DFT results

Q: What does HSE06-D3(BJ)//r2SCAN+rVV10 give for the etch step (*N)2(*NH)SiF + HCl(g) → (*N)(*NH)SiClF + *NH (HCl breaking the Si-N back bond (to *N)) on (0001) face of beta-Si3N4 carrying 6.0 OH and 6.0 NH groups per square nanometer (1.50 nm² surface cell) (remark: not checked against measurements; the surface is metastable, as it has a lower form)?
A: The adsorption energy before reaction (negative if bound) is -0.36 eV.

Q: What does RPBE//r2SCAN+rVV10 give for the reaction Ga(CH3)3(g) → Ga(CH3)2* + CH3* (dissociative adsorption) at neighbouring atoms of two dimers in one row (bare Si and bare Si) on otherwise H-covered Si(001)-2×1 (2.36 nm² cell) (remark: not checked against measurements)?
A: The adsorption energy before reaction (negative if bound) is 0.00 eV and the reaction energy (from the separated reactants to the product) is -2.26 eV.

Task: estimate the RPBE//r2SCAN+rVV10 result for the etch step (*Ge)(*GeH)2Ge• + NF3(g) → (*Ge)(*GeH)2GeF + NF2(g) (the dangling bond taking F from NF3) on H-Ge(110) surface with each top Ge atom singly terminated (1.36 nm² surface cell) (remark: not checked against measurements).
Answer: adsorption energy before reaction (negative if bound) 0.07 eV, reaction energy (from the separated reactants to the separated products) -2.08 eV, reaction energy (from the separated reactants to the adsorbed products, before desorption) -2.01 eV and desorption energy of the gaseous product -0.07 eV

Q: What does RPBE//r2SCAN+rVV10 give for the reaction O-H* + FeCp2 → O-Fe(C5H5)* + CpH (first ligand exchange) on α-cristobalite SiO2(101) with 4.9 Q3 silanols (single Si-OH) per nm² (1.63 nm² surface cell) (remark: not checked against measurements)?
A: The adsorption energy before reaction (negative if bound) is 0.22 eV, the reaction energy (from the separated reactants to the separated products) is 1.72 eV and the reaction energy (from the separated reactants to the separated products, at the best site found) is 1.75 eV.